HISS predicts that AlCoTi (space group I4mm) has a lowest zone-center optical phonon frequency (negative if imaginary) of 199.6 1/cm.
EAM (force field) predicts that Au$_6$PdMg (space group I4/mmm) has an elastic stiffness constant C$_{44}$ of 45.17 GPa, a Poisson's ratio (Hill) of 0.409, a polycrystalline longitudinal sound velocity of 3.383 km/s, an isotropic aggregate V$_S$ of 1.326 km/s and a θ$_D$ from the mean sound velocity of 174.0 K.